First-principles data

## RbSeO4 in P-1, triclinic, in the KSeO4 lattice
HSE06 results
theoretical Eg^dir: 5.883 eV

## Hf4SnS6Se4 in P3m1, trigonal
BEEF-vdW results
effective mass of electrons: 0.57 m0

## BaInAu2Zn in I-4m2, tetragonal
LDA results
volume: 23 Å³/atom

## magnesium selenide in P4_2/mnm, tetragonal
G0W0+BSE results
index of refraction at 589 nm (excitons included): 2.166
experiment: MgSe (phase not stated): refractive index 2.44 (at 589 nm)

## TiMoSi2 in Immm, orthorhombic
MACE-MPA-0 (machine-learned potential) results
lowest zone-center optical phonon frequency (negative if imaginary): 44.12 cm⁻¹

## MgScPtRh in F-43m, cubic
r2SCAN-L results
Fermi velocity averaged over the Fermi surface: 4.076 10⁵ m/s

## magnetite (Fe3O4) in Fd-3m, at 20 GPa
PBEsol results
density of states within about 0.4 eV of the Fermi energy: 0.810 states/eV per atom
spin polarization near EF: -87.76 %

## Cs2CoCl5F in I4mm, tetragonal
LDA+U results
remark: doubtful: it includes the strain energy of another functional's geometry
formation energy referenced to the Fm-3m phases of Cs2CoF6 and Cs2CoCl6: 32.23 meV/atom